the reaction NH3* + O* → NH2* + OH* on Co/Si-terminated CoSi2(110)
functional: optB88-vdW//rev-vdW-DF2
remark: the same calculation in rev-vdW-DF2 missed its lab check; the saddle has no imaginary mode on a rigid slab
reaction barrier referenced to the separately adsorbed reactants: 0.87 eV

reaction Ru(C6H6)(chd)* + O* → Ru(chd)* + cyclo[CH(O)CHCHCHCHCH]* on Ru(0001), chd: 1,3-cyclohexadiene
functional: RPBE//rev-vdW-DF2
remark: the path may rise further; only an estimate, as no saddle converged
reaction barrier referenced to the separately adsorbed reactants: 1.23 eV

cyclo[C(CHCH)CHCHCHCH]_ad + O_ad → cyclo[C(CHCH)CCHCHCH]_ad + OH_ad on the (211) surface of Rh
functional: r²SCAN+rVV10//rev-vdW-DF2
remark: the same calculation in rev-vdW-DF2 missed its lab check; the slab's lower magnetic state isn't used
reaction barrier referenced to the separately adsorbed reactants: 1.00 eV

elementary step WCl<sub>5</sub>* + SiI<sub>3</sub>* → WCl<sub>4</sub>* + SiClI<sub>3</sub>* on Si-terminated tetragonal WSi<sub>2</sub>(112)
functional: rev-vdW-DF2
remark: this method missed its lab check; a much lower path may exist; a reactant or product has no intact minimum; further bonds break past the saddle
reaction barrier referenced to the separately adsorbed reactants: 1.12 eV